Calculated properties

formula, space group, functional, remark, energy of formation [eV per atom]
Sn3Ge2Pb, I-4m2, LDA, doubtful: it includes the strain energy of another functional's geometry, 0.11
SrPdH4, Immm, r2SCAN, -, -0.46
Ti4Pt3Cu, Pmmm, PBEsol, -, -0.73
W3Nb, Pm-3n, LDA, -, 0.18
CdSc2ZrO, P4/mmm, mBEEF, -, -1.39
BeCd2Hg2Se5, I-4m2, PBEsol, -, -0.42
Zn2MgO3, P-3m1, HSE06, -, -1.90
Ga4AlP5, I-4m2, r2SCAN+rVV10, doubtful: it includes the strain energy of another functional's geometry, -0.55
BaAs2Bi, C2/m, r2SCAN+D3(BJ)-ATM, -, -0.66
HfZr2In9, Fmmm, PET-OMat-S (machine-learned potential), -, -0.17
Be2CdZnO4, P3m1, HSE06, doubtful: it includes the strain energy of another functional's geometry, -1.80
Cu2TiAs2, P-3m1, LDA, -, -0.34
ZrTi2Ru, P4mm, optPBE-vdW, -, -0.31
ScIn2Al, I-4m2, HSE06, -, -0.30
Y4ScAlN6, C2/m, HSE06, -, -1.61
ZrMnCo3Cu, R3m, SevenNet-l3i5 (machine-learned potential), -, -0.11
Ga2PSb, Cm, PET-MAD-S 1.6 (machine-learned potential), -, -0.31
Sc3Rh2In3, P-62m, r2SCAN, -, -0.77
TaRhP, P-62m, WC, doubtful: it includes the strain energy of another functional's geometry, -0.83
HfNb2Au, P4/mmm, HSE06, -, -0.01
Al7As4Sb3, R3m, AM05, doubtful: it includes the strain energy of another functional's geometry, -0.23
In3GaSb4, I-42m, SOGGA11, -, 0.04
RbK5P2, P3m1, PET-OMat-S+D3(BJ) (machine-learned potential), -, -0.26
Rb2CrBr4, I4/mmm, r2SCAN, -, -1.70